First-principles data

The V_Hf^0 defect (site 2 of 2) in ordered Hf0.75Ti0.25C in Pmmm (32-site supercell, all Δμ = 0 relative to the elemental phases) was studied in PET-OMat-S (machine-learned potential), where its ΔE_f equals 8.96 eV. The Nb_Mn^0 defect (next to 8 Ti) in Ti2NbMn3 in P4/mmm (24-site supercell, all Δμ = 0 relative to the elemental phases) was studied in DFT-PBEsol, where its ΔE_f equals 1.43 eV. Within DFT-PBEsol, the V_Te^0 defect (site 1 of 2) in La8SnSb3Te4 in R-3m (32-site supercell, all Δμ = 0 relative to the elemental phases) is found to have a ΔE_f of 4.18 eV. Within r²SCAN+D3(BJ)-ATM, the V_S^0 defect (site 2 of 5) in ordered CdS0.875Se0.125 in Pmm2 (32-site supercell, all Δμ = 0 relative to the elemental phases) is found to have a ΔE_f of 3.24 eV. Within PET-MAD-S 1.6 (machine-learned potential), the B_i^0 defect in Y2TaPd9 in P4/mmm (24-site supercell, all Δμ = 0 relative to the elemental phases) is found to have a ΔE_f of 0.09 eV. Within PET-OMat-S (machine-learned potential), the In_Sn^0 defect (5-fold site) in Ba2In4GeSn3 in P-4m2 (30-site supercell, all Δμ = 0 relative to the elemental phases) is found to have a ΔE_f of 0.01 eV. The V_Si^0 defect (next to 3 Si) in Sn3Si4C3 in Cm (30-site supercell, all Δμ = 0 relative to the elemental phases) was studied in hybrid DFT (HSE06) (remark: doubtful: it includes the strain energy of another functional's geometry), where its ΔE_f equals 1.55 eV. Within DFT-PBEsol, the Ni_Cr^0 defect in Cr2Ir9Ni in P4/mmm (48-site supercell, all Δμ = 0 relative to the elemental phases) is found to have a ΔE_f of 1.17 eV. The H_i^0 defect in MgLaPdSi2 in I-4m2 (25-site supercell, all Δμ = 0 relative to the elemental phases) was studied in BEEF-vdW (remark: doubtful: it includes the strain energy of another functional's geometry), where its ΔE_f equals 0.52 eV. Within DFT (r2SCAN), the V_Pd^0 defect (site 3 of 3) in FePd3 in I4/mmm (palladium-rich, 32 atoms/cell) is found to have a ΔE_f of 1.43 eV. The Li_i^0 defect in LiRuF6 in P312 (24-site supercell, all Δμ = 0 relative to the elemental phases) was studied in DFT-PBEsol, where its ΔE_f equals -4.18 eV. Within r²SCAN+SOC, the Ge_Si^0 defect (3-fold site) in Si6C5Ge in C222 (72-site supercell, all Δμ = 0 relative to the elemental phases) (remark: doubtful: it includes the strain energy of another functional's geometry) is found to have a ΔE_f of 0.95 eV. Within hybrid DFT (HSE06), a neutral O vacancy (next to 1 Hf and 2 Nb) in HfNb2TiO8 in C2 (36-atom cell, from the pure elements) (remark: doubtful: it includes the strain energy of another functional's geometry) is found to have a ΔE_f of 5.59 eV. A neutral Zn-on-Mg antisite (site 3 of 3) in Mg3CdZn2S6 in Cm (36-atom cell, from the pure elements) was studied in DFT (r2SCAN), where its ΔE_f equals 1.36 eV. The V_Ga^0 defect (next to 4 P) in Ga8P3As3Sb2 in Amm2 (32-site supercell, all Δμ = 0 relative to the elemental phases) was studied in r²SCAN+SOC (remark: doubtful: it includes the strain energy of another functional's geometry), where its ΔE_f equals 3.95 eV. Within DFT (r2SCAN), the Ga_Mg^0 defect (12-fold site) in Mg4CuGa in C2/c (24-site supercell, all Δμ = 0 relative to the elemental phases) is found to have a ΔE_f of -0.15 eV.